Fe2TaGa (space group Fm-3m) / r²SCAN / interband part of Im ε(ω) at a photon energy of 0.5 eV 56 / interband part of Im ε(ω) at a photon energy of 0.75 eV 30 / interband part of Im ε(ω) at a photon energy of 1 eV 29 / interband part of Im ε(ω) at a photon energy of 1.25 eV 28 / interband part of Im ε(ω) at a photon energy of 1.5 eV 21 / interband part of Im ε(ω) at a photon energy of 2 eV 17
CaAu$_4$Zn$_9$ (space group I4/mcm, no. 140) / r²SCAN / interband part of Im ε(ω) at a photon energy of 3 eV 11 / interband part of Im ε(ω) at a photon energy of 5 eV 4.4
Zr$_4$BTe$_4$ (space group C2/m, no. 12) / r²SCAN / interband part of Im ε(ω) at a photon energy of 0.5 eV 8.4 / interband part of Im ε(ω) at a photon energy of 0.75 eV 6.1 / interband part of Im ε(ω) at a photon energy of 1 eV 6.0 / interband part of Im ε(ω) at a photon energy of 1.25 eV 6.1 / interband part of Im ε(ω) at a photon energy of 1.5 eV 8.8 / interband part of Im ε(ω) at a photon energy of 2 eV 14
La$_8$As$_3$SeS$_4$ (space group R$\bar{3}$m, no. 166) / r2SCAN+rVV10 / interband part of Im ε(ω) at a photon energy of 0.5 eV 15 / interband part of Im ε(ω) at a photon energy of 0.75 eV 3.8 / interband part of Im ε(ω) at a photon energy of 1 eV 1.5 / interband part of Im ε(ω) at a photon energy of 1.25 eV 0.99 / interband part of Im ε(ω) at a photon energy of 1.5 eV 0.75 / interband part of Im ε(ω) at a photon energy of 2 eV 1.3
Sr2RuIrSi2 (space group P-4m2) / r²SCAN / interband part of Im ε(ω) at a photon energy of 3 eV 7.3 / interband part of Im ε(ω) at a photon energy of 5 eV 4.9
LaZn$_3$Ga (space group I4mm, no. 107) / r²SCAN / interband part of Im ε(ω) at a photon energy of 0.5 eV 35 / interband part of Im ε(ω) at a photon energy of 0.75 eV 31 / interband part of Im ε(ω) at a photon energy of 1 eV 25 / interband part of Im ε(ω) at a photon energy of 1.25 eV 23 / interband part of Im ε(ω) at a photon energy of 1.5 eV 18 / interband part of Im ε(ω) at a photon energy of 2 eV 20
LaMnCuSi2 (space group I-4m2) / r²SCAN / interband part of Im ε(ω) at a photon energy of 3 eV 15 / interband part of Im ε(ω) at a photon energy of 5 eV 10
TiTaWIr (space group F$\bar{4}$3m, no. 216) / r²SCAN / interband part of Im ε(ω) at a photon energy of 0.5 eV 28 / interband part of Im ε(ω) at a photon energy of 0.75 eV 53 / interband part of Im ε(ω) at a photon energy of 1 eV 34 / interband part of Im ε(ω) at a photon energy of 1.25 eV 39 / interband part of Im ε(ω) at a photon energy of 1.5 eV 49 / interband part of Im ε(ω) at a photon energy of 2 eV 53
SrRh$_3$Si$_2$ (space group P6/mmm, no. 191) / r²SCAN / interband part of Im ε(ω) at a photon energy of 0.5 eV 20 / interband part of Im ε(ω) at a photon energy of 0.75 eV 11 / interband part of Im ε(ω) at a photon energy of 1 eV 15 / interband part of Im ε(ω) at a photon energy of 1.25 eV 26 / interband part of Im ε(ω) at a photon energy of 1.5 eV 20 / interband part of Im ε(ω) at a photon energy of 2 eV 14
Sc$_6$MoBi$_2$ (space group P$\bar{6}$2m, no. 189) / r²SCAN / interband part of Im ε(ω) at a photon energy of 3 eV 16 / interband part of Im ε(ω) at a photon energy of 5 eV 9.1
TiRhIr$_4$ (space group Cmmm, no. 65) / r²SCAN / interband part of Im ε(ω) at a photon energy of 3 eV 27 / interband part of Im ε(ω) at a photon energy of 5 eV 7.6
LaNi$_2$Cu$_{10}$ (space group Fmmm, no. 69) / r²SCAN / interband part of Im ε(ω) at a photon energy of 0.5 eV 101 / interband part of Im ε(ω) at a photon energy of 0.75 eV 58 / interband part of Im ε(ω) at a photon energy of 1 eV 43 / interband part of Im ε(ω) at a photon energy of 1.25 eV 33 / interband part of Im ε(ω) at a photon energy of 1.5 eV 26 / interband part of Im ε(ω) at a photon energy of 2 eV 18
SrPd$_4$Si (space group Pmma, no. 51) / r²SCAN / interband part of Im ε(ω) at a photon energy of 3 eV 11 / interband part of Im ε(ω) at a photon energy of 5 eV 4.0
PtSe$_4$ (space group P2$_1$/c, no. 14) / r2SCAN+rVV10 / interband part of Im ε(ω) at a photon energy of 0.5 eV 9.4 / interband part of Im ε(ω) at a photon energy of 0.75 eV 10 / interband part of Im ε(ω) at a photon energy of 1 eV 12 / interband part of Im ε(ω) at a photon energy of 1.25 eV 10 / interband part of Im ε(ω) at a photon energy of 1.5 eV 10 / interband part of Im ε(ω) at a photon energy of 2 eV 16
Rh5PdGa6 (space group Immm) / r²SCAN / interband part of Im ε(ω) at a photon energy of 0.5 eV 53 / interband part of Im ε(ω) at a photon energy of 0.75 eV 28 / interband part of Im ε(ω) at a photon energy of 1 eV 21 / interband part of Im ε(ω) at a photon energy of 1.25 eV 19 / interband part of Im ε(ω) at a photon energy of 1.5 eV 17 / interband part of Im ε(ω) at a photon energy of 2 eV 12
La$_2$MgPt$_4$Si$_3$ (space group P$\bar{4}$m2, no. 115) / r²SCAN / interband part of Im ε(ω) at a photon energy of 3 eV 8.7 / interband part of Im ε(ω) at a photon energy of 5 eV 7.9
Ca$_2$MgPt$_4$Zn$_3$ (space group P$\bar{4}$m2, no. 115) / r²SCAN / interband part of Im ε(ω) at a photon energy of 0.5 eV 47 / interband part of Im ε(ω) at a photon energy of 0.75 eV 45 / interband part of Im ε(ω) at a photon energy of 1 eV 46 / interband part of Im ε(ω) at a photon energy of 1.25 eV 33 / interband part of Im ε(ω) at a photon energy of 1.5 eV 25 / interband part of Im ε(ω) at a photon energy of 2 eV 18
HfTiPd$_4$Zn$_2$ (space group P4/mmm, no. 123) / r²SCAN / interband part of Im ε(ω) at a photon energy of 3 eV 11 / interband part of Im ε(ω) at a photon energy of 5 eV 11
TiNbPd$_2$ (space group P4/mmm, no. 123) / r²SCAN / interband part of Im ε(ω) at a photon energy of 3 eV 14 / interband part of Im ε(ω) at a photon energy of 5 eV 10
Pd5Cu6Zn (space group Immm) / r²SCAN / interband part of Im ε(ω) at a photon energy of 0.5 eV 40 / interband part of Im ε(ω) at a photon energy of 0.75 eV 21 / interband part of Im ε(ω) at a photon energy of 1 eV 23 / interband part of Im ε(ω) at a photon energy of 1.25 eV 23 / interband part of Im ε(ω) at a photon energy of 1.5 eV 24 / interband part of Im ε(ω) at a photon energy of 2 eV 17
ScNi$_4$P$_2$ (space group P4$_2$/mnm, no. 136) / r²SCAN / interband part of Im ε(ω) at a photon energy of 3 eV 11 / interband part of Im ε(ω) at a photon energy of 5 eV 6.8
CrFe$_2$Ru (space group P4/mmm, no. 123) / r²SCAN / interband part of Im ε(ω) at a photon energy of 0.5 eV 50 / interband part of Im ε(ω) at a photon energy of 0.75 eV 32 / interband part of Im ε(ω) at a photon energy of 1 eV 25 / interband part of Im ε(ω) at a photon energy of 1.25 eV 29 / interband part of Im ε(ω) at a photon energy of 1.5 eV 31 / interband part of Im ε(ω) at a photon energy of 2 eV 38
Y2Pd6P3 (space group P-62m) / r²SCAN / interband part of Im ε(ω) at a photon energy of 3 eV 9.5 / interband part of Im ε(ω) at a photon energy of 5 eV 5.5
Mn2RuSi (space group F-43m) / r²SCAN / interband part of Im ε(ω) at a photon energy of 0.5 eV 51 / interband part of Im ε(ω) at a photon energy of 0.75 eV 44 / interband part of Im ε(ω) at a photon energy of 1 eV 31 / interband part of Im ε(ω) at a photon energy of 1.25 eV 35 / interband part of Im ε(ω) at a photon energy of 1.5 eV 24 / interband part of Im ε(ω) at a photon energy of 2 eV 22
Sc$_2$HfTiP$_4$ (space group P2/m, no. 10) / r²SCAN / interband part of Im ε(ω) at a photon energy of 0.5 eV 19 / interband part of Im ε(ω) at a photon energy of 0.75 eV 14 / interband part of Im ε(ω) at a photon energy of 1 eV 12 / interband part of Im ε(ω) at a photon energy of 1.25 eV 11 / interband part of Im ε(ω) at a photon energy of 1.5 eV 10 / interband part of Im ε(ω) at a photon energy of 2 eV 10
Y$_5$PS$_4$ (space group I4/m, no. 87) / r²SCAN / interband part of Im ε(ω) at a photon energy of 0.5 eV 12 / interband part of Im ε(ω) at a photon energy of 0.75 eV 4.1 / interband part of Im ε(ω) at a photon energy of 1 eV 2.4 / interband part of Im ε(ω) at a photon energy of 1.25 eV 1.6 / interband part of Im ε(ω) at a photon energy of 1.5 eV 1.3 / interband part of Im ε(ω) at a photon energy of 2 eV 0.98
MgSc$_5$N$_6$ (space group C2/m, no. 12) / r²SCAN / interband part of Im ε(ω) at a photon energy of 3 eV 5.4 / interband part of Im ε(ω) at a photon energy of 5 eV 3.8
Ir$_5$Pt (space group P4/mmm, no. 123) / r²SCAN / interband part of Im ε(ω) at a photon energy of 0.5 eV 193 / interband part of Im ε(ω) at a photon energy of 0.75 eV 99 / interband part of Im ε(ω) at a photon energy of 1 eV 58 / interband part of Im ε(ω) at a photon energy of 1.25 eV 43 / interband part of Im ε(ω) at a photon energy of 1.5 eV 37 / interband part of Im ε(ω) at a photon energy of 2 eV 32
Ti$_6$Sn$_2$As (space group P$\bar{6}$2m, no. 189) / r²SCAN / interband part of Im ε(ω) at a photon energy of 0.5 eV 59 / interband part of Im ε(ω) at a photon energy of 0.75 eV 53 / interband part of Im ε(ω) at a photon energy of 1 eV 37 / interband part of Im ε(ω) at a photon energy of 1.25 eV 37 / interband part of Im ε(ω) at a photon energy of 1.5 eV 31 / interband part of Im ε(ω) at a photon energy of 2 eV 14
BaMgIn (space group Pnma, no. 62) / r²SCAN / interband part of Im ε(ω) at a photon energy of 3 eV 11 / interband part of Im ε(ω) at a photon energy of 5 eV 3.3
Ca4Zn2Ga (space group R-3m) / r²SCAN / interband part of Im ε(ω) at a photon energy of 3 eV 4.9 / interband part of Im ε(ω) at a photon energy of 5 eV 4.7
Y$_3$NiSn$_3$Ge$_2$ (space group P$\bar{6}$2m, no. 189) / r²SCAN / interband part of Im ε(ω) at a photon energy of 3 eV 18 / interband part of Im ε(ω) at a photon energy of 5 eV 7.7